Calculated properties

| crystal | symmetry | functional | DOS at the Fermi level [per eV per atom] |
|---|---|---|---|
| Sr2Gd2Ge2O | I4/mmm | r2SCAN | 0.10 |
| H2Pa2SSe | P-3m1, No. 164 | r2SCAN | 0.63 |